## Li2TiO3 (space group C2/c), neutral Li-on-Ti antisite, 36-atom cell
LDA results
net spin moment of the cell: 3 μB
largest spin moment on one atom: 0.361 μB

## Zn2SnCdO4 (space group #6), In atom occupying a Cd lattice site (InCd), 1 in 4
r2SCAN+D3(BJ) results
remark: doubtful: the moment doesn't fit the electron count, so bands are partly filled on this k-mesh
net spin moment of the cell: 0.556 μB
largest spin moment on one atom: 0.030 μB